Simulation summary

HfZr2Ru3 [P-3m1], (10-10) surface, 11.8 Å film; DFT (PBEsol); calculated band gap: 0.00 eV
monoclinic Zr₂NiCu [P2₁/m]; HSEsol+SOC; calculated band gap: 0.00 eV
triclinic PdSeI₂(1 0 0) surface [P1̄], 12.3 Å slab; HSE06 hybrid DFT; calculated band gap: 0.67 eV
tetragonal Sc₃Ir₂Zn(1 0 1) surface [P4/mmm], 12.1 Å slab; r²SCAN+D3(BJ)-ATM; calculated band gap: 0.00 eV
Pd₄Au₅, (001) film, ~12 Å slab cut parallel to {100} of the cubic parent structure, with Cu occupying the outermost Au sites; HSE12; calculated band gap: 0.00 eV
orthorhombic VSe₅ [Cmcm]; HSE12s; calculated band gap: 0.00 eV
hexagonal Ti₃Cu₂Pb₃ [P6̄2m]; HSE06 hybrid DFT; calculated band gap: 0.00 eV
orthorhombic La₂Ni₂Zn [Immm]; HSE12s+SOC; calculated band gap: 0.00 eV
rhombohedral SnSiS₃ [R3c]; HSE06 hybrid DFT; calculated band gap: 1.46 eV
monoclinic IrNiCu₅ [Cm]; HISS; calculated band gap: 0.00 eV
hexagonal BaAuGe(112̄0) surface [P6̄m2], 4.4 Å slab; HSE06 hybrid DFT; calculated band gap: 0.00 eV
La2FeSnO6 [R-3], (11-20) surface, 8.7 Å film; HSEsol (remark: not the ground state; doubtful: the cell's symmetry or starting geometry may have kept it from a lower structure); calculated band gap: 0.00 eV